mBEEF gives Ga3P2Sb (Cm) (remark: doubtful: it includes the strain energy of another functional's geometry) a formation energy of -0.3 eV per atom.
optB88-vdW gives In4AlP5 (No. 160) (remark: doubtful: it includes the strain energy of another functional's geometry) a formation energy of -0.3 eV per atom.
DFT-r2SCAN gives YMgAl (P-62m) a formation energy of -0.2 eV per atom.
SOGGA gives Cd3HgSb4As2P2 (Cm) a formation energy of 0.1 eV per atom.